Task: estimate the rev-vdW-DF2 result for the reaction Ir(cyclo[CCH2CH2CHCHCH2CH2CH])(MeCp)* → Ir(MeCp)* + cyclo[CCH2CH2CHCHCH2CH2CH]* on Ir(111) precovered with 3.7 N per nm² (in-plane cell area 1.61 nm²) (remark: DFT didn't follow the whole path).
Answer: Ir-C bond length in the transition state (breaking bond) 2.76 Å, magnitude of the TS imaginary frequency with the slab atoms held fixed 48 cm^-1, net QTAIM charge on the adsorbate in the transition state -0.12 e and ΔE_ZPE‡ for the forward reaction -0.12 eV

Q: What does rev-vdW-DF2 give for the reaction IrCl(CO)3* → IrCl(CO)2* + CO* on Si-terminated IrSi(011) (axes b < a < c) precovered with 7.6 CH3 per nm² (in-plane cell area 1.57 nm²) (remark: the layer rearranges into a higher form than its reference, and a lower one may exist)?
A: The Ir-C bond length in the transition state (breaking bond) is 2.54 Å, the magnitude of the TS imaginary frequency with the slab atoms held fixed is 88 cm^-1, the net QTAIM charge on the adsorbate in the transition state is -1.11 e and the ΔE_ZPE‡ for the forward reaction is -0.01 eV.